tetragonal zirconium titanate (#119)
functional: PBE
lowest optical-branch frequency at the BZ center (negative for an imaginary mode): -168.3 1/cm
average electronic part of the relative permittivity: 5.591